Q: What does GGA-PBEsol give for tetragonal (P42/nmc) ZrO2 with La on 12.5% of the cation sites and compensating vacancies on 3.12% of the O sites, with the dopants filling adjacent cation planes in turn, normal to the polar phase's c axis (stress-free, Zr28La4O62 cell) (remark: the same calculation in r2SCAN+rVV10 missed its lab check; the tetragonal cell is distorted, and is tetragonal only on average)?
A: The energy difference from the monoclinic phase, E − E_monoclinic is -35.5 meV per formula unit.